{"compound": "SrPtAs", "space_group": "P63/mmc", "method": "r2SCAN", "vibrational free energy (50 K) [meV/atom]": 20, "vibrational free energy (100 K) [meV/atom]": 13, "vibrational free energy (200 K) [meV/atom]": -16, "vibrational free energy (298 K) [meV/atom]": -55, "vibrational free energy (600 K) [meV/atom]": -222, "vibrational free energy (1000 K) [meV/atom]": -502}
{"compound": "Mg2FeSbO6", "space_group": "R3, rhombohedral", "method": "r2SCAN+U", "vibrational free energy (50 K) [meV/atom]": 73, "vibrational free energy (100 K) [meV/atom]": 72, "vibrational free energy (200 K) [meV/atom]": 66, "vibrational free energy (298 K) [meV/atom]": 54, "vibrational free energy (600 K) [meV/atom]": -19, "vibrational free energy (1000 K) [meV/atom]": -172}